monoclinic Ga2O3, Ag incorporated on the Ga sublattice (Ag_Ga), charge +2, on the Ga site with 6 O at 1.94 to 2.07 Å, atom: Ga with 4 O at 1.83 to 1.89 Å, 3.4 Å from the defect
functional: r2SCAN ΔSCF
remark: such values missed their lab check, which had only other elements
initial-state part of the Ga 2p shift (relative to the same site in the perfect crystal): 0.82 eV

gas-phase protolysis Nb(N(CH3)2)5 + CH3CH(CH3)OH → Nb(CH3CH(CH3)O)(N(CH3)2)4 + HN(CH3)2
functional: transition-state theory with Eckart tunneling on ωB97M-V//ωB97X-D3(BJ)
remark: this method missed its lab check on rates; overstated, as the saddle lies below the reactants
log10 of the rate constant in cm³ molecule⁻¹ s⁻¹ (100 °C, high-pressure limit): -14.7
log10 of the rate constant in cm³ molecule⁻¹ s⁻¹ (200 °C, high-pressure limit): -15.2
log10 of the rate constant in cm³ molecule⁻¹ s⁻¹ (300 °C, high-pressure limit): -15.4
log10 of the rate constant in cm³ molecule⁻¹ s⁻¹ (400 °C, high-pressure limit): -15.6

elementary step CH3OH* → CH2OH* + H* on EtCp-covered Ir(211) (1.6 EtCp nm⁻²), 1.82 nm² cell
functional: r2SCAN+rVV10//rev-vdW-DF2
remark: the same calculation in rev-vdW-DF2 missed its lab check on clean surfaces' barriers; the barrier may be too high, as the path starts above the reactants' lowest state; any barrier to entering the layer is left out
energy of the transition state relative to the gas-phase reactant: -0.48 eV

amorphous oxide of In and Ga in the atomic ratio 1:5, Ga atom (bonded to 5 O; 3.67 Å from the defect) at interstitial H (charge -1; as a hydroxyl; nearest metals Ga at 2.4 Å, Ga at 2.6 Å, Ga at 2.7 Å, Ga at 2.7 Å and Ga at 2.8 Å)
functional: r2SCAN
remark: such values missed their lab check; a learned potential made the glass; metals trap two of the electrons, and in HSE06 such forms are almost never as stable as charge +1
quadrupole coupling C_Q of ⁷¹Ga: 11.2 MHz
field-gradient asymmetry η: 0.86

hydroxylated (-111) surface of monoclinic ZrO2 with 4.5 bridging OH groups per nm², Hf atom (bonded to 6 C and 2 Cl, and to 2 O of the surface) of intact adsorbed HfCp2Cl2, coverage 0.75 per nm²
functional: PBEsol ΔSCF on r2SCAN+rVV10 geometries
remark: its lab check passed, but had no case like this; partly dissociated, with a bond stretched by over 18%; its calibration, in a metal, may not carry over; at best metastable, as a reacted form is lower; a bond of the surface opens; less sure for a transition metal in a compound
core-level Hf 4f7/2 binding energy (from the vacuum level of the adsorbate-free surface, calibrated to one measured line): 20.93 eV

amorphous In-Ga-Zn-O (In:Ga:Zn = 1:3:2), Ga atom (bonded to 4 O; 3.91 Å from the defect) at interstitial H (charge -1; as H on metal; nearest metals Zn at 1.8 Å, In at 2.0 Å, Zn at 2.0 Å, Ga at 3.1 Å and Zn at 3.6 Å)
functional: r2SCAN
remark: not checked against measurements; a learned potential made the glass; usually not the lowest form at this charge; includes a lasting rearrangement of the glass; without the cell's charged background, about 0.2 eV higher per unit of positive charge; with the core hole its sign may differ
initial-state Ga 1s binding-energy shift (relative to its element's mean in the defect-free film): 0.25 eV
initial-state Ga 1s binding-energy shift (relative to the same atom without the defect): -0.10 eV

low-cristobalite SiO2(101) carrying 4.9 single silanol (≡Si–OH) sites per nm², etch step (*NH)2(*O)SiF + HF(g) + HF(g) → (*NH)2SiF2 + *OH + HF(g) (HF breaking the Si-O back bond, with a second HF as the proton's relay; NH in place of two of the site's O neighbours), 1.63 nm² cell
functional: r2SCAN+rVV10
length of the new Si-F bond in the product: 1.60 Å
length of the new O-H bond in the product: 0.96 Å

amorphous oxide of Ga and Zn in the atomic ratio 1:5, O atom (bonded to 4 Zn; 3.72 Å from the defect) at an O vacancy (charge +2; the missing O was bonded to 4 Zn; nearest metals Zn at 2.1 Å, Zn at 2.4 Å, Zn at 2.5 Å, Zn at 2.5 Å and Zn at 3.0 Å)
functional: r2SCAN
remark: not checked against measurements; a learned potential made the glass; without the cell's charged background, about 0.2 eV higher per unit of positive charge; with the core hole its sign may differ
initial-state O 1s binding-energy shift (relative to its element's mean in the defect-free film): 0.14 eV
initial-state O 1s binding-energy shift (relative to the same atom without the defect): 0.03 eV

O vacancy in amorphous In2O3 (in cells of 150 atoms), mean over sites
functional: HSE06
remark: a learned potential made the glass; not checked against measurements; the RPA puts such levels lower in energy; leaves out sites that trap nothing, so probably too deep for the whole film; some of its traps are shallow in r2SCAN, and may ionise in a larger cell
transition level below conduction band (+2/0): -0.99 eV
transition level below conduction band (+2/0, after any downhill hop at each charge): -1.11 eV

Ti-on-Si substitutional center near the interface of SiO2 with the polar basal planes of 4H-SiC, 1.3 Å into the 4H-SiC from interface 2, the C face, (000-1), of 4H-SiC against SiO2, at a site bonded to 4 C
functional: HSE06
remark: one site in one model; this method missed its lab check
isotropic Ti-47 hyperfine coupling of the atom with the most spin (charge state -1): 19.2 MHz

Ru2Si (Pnma), free-standing 0.93 nm diameter [010] nanowire, 21 atoms per repeat, as Ru14Si7
functional: RPBE on rescaled r2SCAN geometries
remark: not checked against measurements
excess energy over the bulk crystal (0 K): 0.839 eV/atom
excess energy per nominal surface area (0 K): 2.36 J/m²

As2Se3 (C2/m), Au incorporated on the As sublattice (Au_As), on the 4i site with 3 Se neighbours at a mean 2.47 Å
functional: HSE06
remark: a lower state may be missing; this method missed its lab check
lowest stable charge: -2 e

bare θ-TaN(0001), ending in Ta, ordered monolayer of the thiol C10H5F17S (R-SH → RS* + ½ H2, R = 1H,1H,2H,2H-perfluorodecyl), 3.84 molecules per nm², 2 per cell
functional: r2SCAN+rVV10 on rev-vdW-DF2 geometries
remark: not checked against measurements
work function of the uncoated surface: 5.24 eV

the gas-phase ligand exchange Ga(CH3)3 + GeH4 → GaH(CH3)2 + GeH3CH3
functional: transition-state theory with Eckart tunneling on ωB97M-V//ωB97X-D3(BJ)
remark: not checked against measurements
log10 of the reaction probability per collision (100 °C, high-pressure limit): -23.9
log10 of the reaction probability per collision (200 °C, high-pressure limit): -19.8
log10 of the reaction probability per collision (300 °C, high-pressure limit): -17.1
log10 of the reaction probability per collision (400 °C, high-pressure limit): -15.1

amorphous Ga-Zn oxide (Ga:Zn = 2:1), Ga atom (bonded to 4 O; 3.48 Å from the defect) at interstitial H (charge -1; as a hydroxyl; nearest metals Ga at 2.4 Å, Ga at 2.4 Å, Ga at 2.7 Å, Zn at 2.8 Å and Ga at 3.1 Å)
functional: LAK on r2SCAN geometries
remark: such values missed their lab check; a learned potential made the glass; metals trap two of the electrons; includes a lasting rearrangement of the glass
quadrupole coupling C_Q of ⁷¹Ga: 12.0 MHz

antipolar Pbca phase of Hf0.5Zr0.5O2 with 12.5% Ti substitution on the cation sublattice, clamped to the polar phase's (111) plane at 0% biaxial strain, in its own lowest orientation, one quasi-random Hf14Zr14Ti4O64 cell
functional: r2SCAN+rVV10
remark: not checked against measurements
shortest edge of the pseudocubic cell: 4.977 Å
middle edge of the pseudocubic cell: 5.036 Å
longest edge of the pseudocubic cell: 5.218 Å

molybdenite (MoS2) (P6_3/mmc), Hf incorporated on the Mo sublattice (Hf_Mo)
functional: HSE06
remark: spin-orbit coupling matters here, and is left out; less sure for a partly filled d or f shell
transition level below conduction band (-1/-2): 0.63 eV

antiparallel CdI2 homobilayer with the stacking sequence AbC AcB, sites lettered from the bottom, anions in capitals
functional: r2SCAN+rVV10
interlayer spacing between the facing atomic planes: 3.494 Å
interlayer shear mode of rigid layers: 11.4 cm-1
interlayer breathing mode of rigid layers: 22.1 cm-1

ferroelectric Pca2_1 ZrO2(001) film sandwiched between W(110) electrodes under short-circuit conditions, 8 cation planes thick, bcc W strained to fit the film, abrupt single-domain model, polarization counted from cubic fluorite, with 1/2 N added for each outermost cation at its top interface, polarized away from the top interface
functional: PBEsol on r2SCAN+rVV10 geometries
remark: not checked against measurements; includes any change in the interface's reconstruction
energy change from the stoichiometric interface (relative to N2 at 0 K, uncorrected): -2.19 eV per N added

amorphous In-Ga-Zn-O (In:Ga:Zn = 1:3:6), In atom (bonded to 5 O at 2.06 to 2.18 Å), defect-free, quenched sample 7
functional: LAK on r2SCAN geometries
remark: such values missed their lab check, which had only other elements; a learned potential made the glass; the sign means little, as η is near 1
quadrupole coupling C_Q of ¹¹⁵In: 84 MHz

antiparallel MgI2 homobilayer with the stacking sequence AbC AcB, sites lettered from the bottom, anions in capitals
functional: rev-vdW-DF2
remark: not checked against measurements; sensitive to the choice of valence shells
interlayer spacing between the facing atomic planes: 3.509 Å

near-interface V_O–H defect in the o-Hf0.5Zr0.5O2(100)/a-SiO2 stack, 3.0 Å into the orthorhombic Hf0.5Zr0.5O2 from interface 1
functional: TASK
remark: one site in one model; the passivant doesn't stay bonded at the defect; a nearby site is lower; a lower state of another sort isn't counted; its depth differs with its charge; the same calculation in HSE06 missed its lab check
transition level above valence band of orthorhombic Hf0.5Zr0.5O2 (+3/+1): 2.30 eV

gas-phase formation of Ir(SiCl3)(CO)3 and HCl from IrCl(CO)3 and SiHCl3 by silylation
functional: transition-state theory with Eckart tunneling on PW6B95-D3(BJ)//ωB97X-D3(BJ)
remark: not checked against measurements
log10 of the rate constant in cm³ molecule⁻¹ s⁻¹ (100 °C, high-pressure limit): -22.9
log10 of the rate constant in cm³ molecule⁻¹ s⁻¹ (200 °C, high-pressure limit): -21.4
log10 of the rate constant in cm³ molecule⁻¹ s⁻¹ (300 °C, high-pressure limit): -20.4
log10 of the rate constant in cm³ molecule⁻¹ s⁻¹ (400 °C, high-pressure limit): -19.7

amorphous oxide of In and Ga in the atomic ratio 1:2, In atom (with a share of the trapped electrons; neighbours O at 2.19, 2.20 and 2.46 Å; nearest metal In at 3.01 Å; 2.85 Å from the defect) at interstitial H (charge -1; as a hydroxyl; nearest metals Ga at 2.5 Å, Ga at 2.6 Å, In at 2.9 Å, In at 3.1 Å and Ga at 3.3 Å)
functional: HSE06 on r2SCAN geometries
remark: such values missed their lab check, which had only other elements; a learned potential made the glass; it may ionize in a larger cell; metals trap two of the electrons, and in HSE06 such forms are almost never as stable as charge +1
quadrupole coupling C_Q of ¹¹⁵In: 308 MHz
field-gradient asymmetry η: 0.27

near-interface In vacancy in Al2O3/In0.5Ga0.5As(110), 7.0 Å into the In0.5Ga0.5As from interface 2, the lower (110) face of In0.5Ga0.5As against Al2O3, at a site bonded to 4 As, Fermi level at the VBM of In0.5Ga0.5As, against tetragonal In
functional: HISS
remark: one site in one model; a hybrid's energy for a metal is a doubtful reference; not checked against measurements
formation energy (charge 0): 4.02 eV
formation energy (charge -1): 4.47 eV
formation energy (charge -2): 5.13 eV
formation energy (charge -3): 5.88 eV

pristine In0.5Ga0.5As(110), etch step HCl(g) → Cl (on 1 In) + H (on 1 As) (HCl splitting its H-Cl bond, starting over In and As), 1.46 nm² cell
functional: HSE06-D3(BJ)//r2SCAN+rVV10
remark: not checked against measurements; the alloy is an ordered stand-in
adsorption energy before reaction (negative if bound): -0.54 eV
reaction energy (from the separated reactants to the product): -1.15 eV
energy of the same dissociation (from the separated reactants to its lowest product found, which may be bonded otherwise than in the equation): -1.28 eV

Al3Ti (I4/mmm), free-standing 0.86 nm diameter [110] nanowire, D022 structure, 20 atoms per repeat, as Al15Ti5
functional: r2SCAN
remark: magnetic here, unlike the bulk, perhaps spuriously; a lower magnetic state may have been missed
largest atomic magnetic moment: 1.60 μB
lowest atomic magnetic moment (negative if opposed to the largest): -1.22 μB
net sum of the atomic magnetic moments (per 20-atom cell): 1.46 μB

P on Si's site with added H near the interface of HfO2/SiO2 on Si(001), 7.2 Å into the Si from interface 1, the upper (001) face of Si against SiO2
functional: r2SCAN
remark: one site in one model; the passivant doesn't stay bonded at the defect; this method missed its lab check
Si-H bond length (charge state 0): 1.613 Å
harmonic Si-H stretch wavenumber (charge state 0): 1377 cm-1
harmonic Si-D stretch wavenumber (charge state 0): 991 cm-1
anharmonic Si-D stretch wavenumber (charge state 0): 917 cm-1

porous OSG (SiCOH) network of composition Si27C18O45H54 with three Si atoms for every two methyl groups, reaction Si-O + H2S → Si-SH + H-O of one molecule with one Si-O bond, mean over 3 typical bonds
functional: r2SCAN on r2SCAN+rVV10 geometries
remark: the same calculation in r2SCAN+rVV10 missed its lab check on reaction energies; the glass is a bond-switching model
reaction energy (from the free gas and the empty glass, negative if favourable): 1.07 eV

intermediate complex in the ligand exchange Hf(CH3O)4 + SiH2Cl2 → Hf(CH3O)3Cl + SiH2ClOCH3 in the gas phase, singlet, with both the old and the new bonds
functional: PBE0-D3(BJ)//ωB97X-D3(BJ)
remark: not checked against measurements
enthalpy at 298 K relative to the separated reactants: -34.4 kJ/mol

HfO2 (Pca2_1), Zr–Sc complex (Zr_Hf–Sc_Hf), charge 0, spin 1/2, about C1 symmetry, nucleus: Zr with 7 O at 2.02 to 2.29 Å, part of the defect, 3.73 Å from the atom with the most spin
functional: r2SCAN on HSE06 geometries
remark: the isotropic part is numerically unsure by about 3 MHz; the electron may be partly the host's own; the isotropic part lacks core polarization; in a test radical the isotropic part was over 25% off the all-electron value
isotropic ⁹¹Zr hyperfine coupling a: 1.19 MHz

zircon-type ZrSiO4, Fe incorporated on the Si sublattice (Fe_Si)
functional: r2SCAN
local moment on the Fe atom (charge +1, in its PAW sphere): 2.30 μB
local moment on the Fe atom (charge 0, in its PAW sphere): 3.12 μB
local moment on the Fe atom (charge -1, in its PAW sphere): 3.96 μB
local moment on the Fe atom (charge -2, in its PAW sphere): 3.47 μB